We ran TASK on r2SCAN geometries on Si$_{3}$Ge:Bi (P-4m2, [Bi] = 7.5×10²⁰ cm⁻³, 6.25% of Ge sites) (long-range-ordered alloy, regularly spaced neutral dopants, constrained to the pristine r2SCAN cell, no SO coupling) (remark: the same calculation in HSE06 missed its lab check; the sampled k-points may miss some valleys) and found that its m*$_{opt}$ (undoped host + jellium, same electron concentration) is 0.432 m0 and its bare plasma energy of the jellium-doped host at the same electron density is 1.55 eV.